Q: What does r²SCAN+rVV10 give for the reaction In-O + H2 → In-H + H-O of one molecule with one In-O bond in amorphous In2O3 (at one 2.23 Å bond picked as typical, with the attacked In bonded to 6 O, and the leaving O to 4 In at angles of 101°, 103° and 114° to the bond) (remark: this method missed its lab check on reaction energies; a learned potential made the glass; other bonds change too; the search is unsure in glasses with a metal; reducing the cations instead may be far more favourable)?
A: The reaction energy (from the free gas and the empty glass, negative if favourable) is 1.02 eV.